DFT results

BaLaGaO4 (I4mm), (100) surface, 4.0 Å film by optB88-vdW -> calculated band gap 2.6 eV